First-principles data

Compound	Case	Functional	Remark	Result
gas-phase reaction Rh(EtCp)(cod) → Rh(cod) + EtCp	cod: 1,5-cyclooctadiene	PBE0-D3(BJ)	not checked against measurements	reaction enthalpy for bond cleavage at 298 K 377.4 kJ/mol; reaction entropy at 298 K and 1 bar 220 J/(mol K)
gas-phase reaction Bi(NH2)3 → Bi(NH2)2 + NH2	-	CCSD(T)//PBE0-D3(BJ)	not checked against measurements	reaction enthalpy for bond cleavage at 298 K 245.2 kJ/mol